Computed values

When MgEr (Pm$\bar{3}$m) is calculated with GGA-PBEsol, the electronic DOS in a window of about ±0.2 eV centered on the Fermi energy is 3.033 states/eV per atom, the average Fermi velocity is 1.140 10⁵ m/s, the spin polarisation near the Fermi level is -70.64 % and the maximum local spin moment is 2.403 Bohr magnetons.
When Sn$_{3}$Sb (Pm) (on the lattice of Bi3Sb) is calculated with LDA, the electronic DOS in a window of about ±0.2 eV centered on the Fermi energy is 0.654 states/eV per atom.
We ran r2SCAN+rVV10 on MoC (P63/mmc) and found that its electronic DOS in a window of about ±0.2 eV centered on the Fermi energy is 0.361 states/eV per atom and its average Fermi velocity is 3.676 10⁵ m/s.
We ran GGA-PBE on CrB-type scandium monosilicide and found that its electronic DOS in a window of about ±0.2 eV centered on the Fermi energy is 0.530 states/eV per atom and its average Fermi velocity is 4.159 10⁵ m/s.
When NiAs-type titanium monosulfide (+1% uniaxial strain along [0001], other dimensions held) is calculated with LDA, the electronic DOS in a window of about ±0.2 eV centered on the Fermi energy is 0.557 states/eV per atom, the average Fermi velocity is 2.798 10⁵ m/s, the E$_{strained}$ − E$_{unstrained}$ is 1.419 meV/atom and the uniaxial tensile stress (negative in compression) is 3.399 GPa.
When Pt2Pd2GeSi (Pmmm) is calculated with LDA, the electronic DOS in a window of about ±0.2 eV centered on the Fermi energy is 0.305 states/eV per atom.
When TaVC$_{2}$ (P$\bar{6}$m2) (+2% uniaxial strain along [0001]) is calculated with optB88-vdW, the electronic DOS in a window of about ±0.2 eV centered on the Fermi energy is 0.508 states/eV per atom.
When AuCu3-type LaPd$_{3}$ is calculated with r2SCAN+rVV10 (remark: doubtful), the electronic DOS in a window of about ±0.2 eV centered on the Fermi energy is 0.233 states/eV per atom.
We ran GGA-PBEsol on ZnAl$_{2}$ (P$\bar{3}$m1) (-3% biaxial strain in the (0001) plane) and found that its electronic DOS in a window of about ±0.2 eV centered on the Fermi energy is 0.354 states/eV per atom, its average Fermi velocity is 12.42 10⁵ m/s, its E$_{strained}$ − E$_{unstrained}$ is 19.82 meV/atom and its mean biaxial stress (tension positive) is -6.084 GPa.
We ran LDA on TiMoRh$_{3}$Co$_{3}$ (P$\bar{4}$m2) and found that its electronic DOS in a window of about ±0.2 eV centered on the Fermi energy is 0.835 states/eV per atom.
When TiWAl$_{6}$ (C2/m) (+1.5% uniaxial strain along [010]) is calculated with WC, the electronic DOS in a window of about ±0.2 eV centered on the Fermi energy is 0.291 states/eV per atom.
When Mn$_{2}$Ni$_{4}$ZnGe (C2/m) (+2.4% uniaxial strain along [001]) is calculated with WC, the electronic DOS in a window of about ±0.2 eV centered on the Fermi energy is 0.534 states/eV per atom, the spin polarisation near the Fermi level is -7.25 % and the maximum local spin moment is 3.162 Bohr magnetons.
We ran WC on CoAg2Cu5 (P3m1) (-2.25% uniaxial strain along [1-100], other dimensions held) and found that its electronic DOS in a window of about ±0.2 eV centered on the Fermi energy is 0.479 states/eV per atom, its spin polarisation near the Fermi level is -36.65 %, its maximum local spin moment is 1.640 Bohr magnetons, its E$_{strained}$ − E$_{unstrained}$ is 5.512 meV/atom and its uniaxial tensile stress (negative in compression) is -6.492 GPa.
We ran r²SCAN on HfZrNbN$_{3}$ (I4mm) (-1% biaxial strain in the (110) plane) (remark: doubtful: the average over energy may be far from the value at the Fermi level itself, and can even change the other way) and found that its electronic DOS in a window of about ±0.2 eV centered on the Fermi energy is 0.311 states/eV per atom.
We ran GGA-PBE on TaWCo6 (P4/mmm) (-3.6% biaxial strain in the (001) plane) and found that its electronic DOS in a window of about ±0.2 eV centered on the Fermi energy is 0.995 states/eV per atom.
We ran optB88-vdW on NbMoSe$_{2}$Te$_{2}$ (P$\bar{6}$m2) and found that its electronic DOS in a window of about ±0.2 eV centered on the Fermi energy is 0.656 states/eV per atom.
When ilmenite-type CoMnO$_{3}$ (-1.5% uniaxial strain along [0001]) is calculated with GGA-PBEsol, the electronic DOS in a window of about ±0.2 eV centered on the Fermi energy is 0.593 states/eV per atom, the maximum local spin moment is 2.534 Bohr magnetons, the E$_{strained}$ − E$_{unstrained}$ is 1.482 meV/atom and the uniaxial tensile stress (negative in compression) is -3.116 GPa.
We ran GGA-PBE on CoNiCuAl (P4mm) (on the lattice of IrNiCuAl) and found that its electronic DOS in a window of about ±0.2 eV centered on the Fermi energy is 0.899 states/eV per atom, its spin polarisation near the Fermi level is -54.12 % and its maximum local spin moment is 1.635 Bohr magnetons.
We ran GGA-PBEsol on InSbSeTe$_{2}$ (Imm2) (+2.4% biaxial strain in the (001) plane) and found that its electronic DOS in a window of about ±0.2 eV centered on the Fermi energy is 0.488 states/eV per atom, its E$_{strained}$ − E$_{unstrained}$ is 8.446 meV/atom and its mean biaxial stress (tension positive) is 1.831 GPa.
We ran GGA-PBE on NbW$_{7}$ (P2/m) and found that its electronic DOS in a window of about ±0.2 eV centered on the Fermi energy is 0.417 states/eV per atom.
We ran WC on VNbSiN (R3m) (at 6 GPa) and found that its electronic DOS in a window of about ±0.2 eV centered on the Fermi energy is 0.963 states/eV per atom and its average Fermi velocity is 2.963 10⁵ m/s.
When Ni$_{2}$NCl (P$\bar{4}$m2) is calculated with LDA (remark: doubtful), the electronic DOS in a window of about ±0.2 eV centered on the Fermi energy is 0.518 states/eV per atom.
When WNbS$_{3}$Te (P3m1) is calculated with PBE+D3(BJ), the electronic DOS in a window of about ±0.2 eV centered on the Fermi energy is 0.467 states/eV per atom.
When a two-dimensional crystal of vanadium disulfide (+3% uniaxial strain in its plane, at right angles to a shortest lattice vector) is calculated with LDA, the electronic DOS in a window of about ±0.2 eV centered on the Fermi energy is 0.661 states/eV per atom, the spin polarisation near the Fermi level is -20.74 % and the maximum local spin moment is 0.729 Bohr magnetons.
We ran GGA-PBE on Hg$_{2}$SeTe (Amm2) and found that its electronic DOS in a window of about ±0.2 eV centered on the Fermi energy is 0.385 states/eV per atom and its average Fermi velocity is 5.703 10⁵ m/s.
We ran rVV10 on TaNb$_{3}$CN$_{3}$ (Pmm2) (-1% uniaxial strain along [001]) and found that its electronic DOS in a window of about ±0.2 eV centered on the Fermi energy is 0.367 states/eV per atom.
When indium(I) selenide (I4/mmm) (on the lattice of Ag2Se) is calculated with PW91 (remark: doubtful), the electronic DOS in a window of about ±0.2 eV centered on the Fermi energy is 0.384 states/eV per atom and the average Fermi velocity is 6.297 10⁵ m/s.
When CuScAsCl (R3m) is calculated with r2SCAN+D3(BJ)-ATM, the electronic DOS in a window of about ±0.2 eV centered on the Fermi energy is 0.460 states/eV per atom, the average Fermi velocity is 3.874 10⁵ m/s, the spin polarisation near the Fermi level is 42.08 % and the maximum local spin moment is 0.237 Bohr magnetons.
We ran GGA-PBEsol on HfTi$_{3}$N$_{4}$ (Cmmm) (+2% biaxial strain in the (001) plane, other dimensions held) and found that its electronic DOS in a window of about ±0.2 eV centered on the Fermi energy is 0.446 states/eV per atom, its E$_{strained}$ − E$_{unstrained}$ is 16.01 meV/atom and its mean biaxial stress (tension positive) is 12.64 GPa.
When SrTl (Pm-3m) is calculated with GGA-PBE, the electronic DOS in a window of about ±0.2 eV centered on the Fermi energy is 0.595 states/eV per atom, the average Fermi velocity is 7.734 10⁵ m/s, the isotropic shear modulus μ (Hill approximation) is 15.45 GPa, the VRH Young's modulus is 38.49 GPa, the single-crystal elastic constant C11 is 37.58 GPa and the single-crystal elastic constant C12 is 18.98 GPa.
When C15 HfV$_{2}$ (Fd$\bar{3}$m) is calculated with LDA, the electronic DOS in a window of about ±0.2 eV centered on the Fermi energy is 2.064 states/eV per atom.
We ran GGA-PBE on palladium (Im$\bar{3}$m) and found that its electronic DOS in a window of about ±0.2 eV centered on the Fermi energy is 1.341 states/eV per atom, its average Fermi velocity is 4.576 10⁵ m/s and its ΔE vs. HCP is 7.93 meV/atom.